Computed values

caesium hexafluorozirconate(10-10) surface (P-3m1, no. 164) (16.1 Å slab) was studied in SevenNet-0+D3(BJ) (machine-learned potential), where its surface energy equals 0.27 J/m².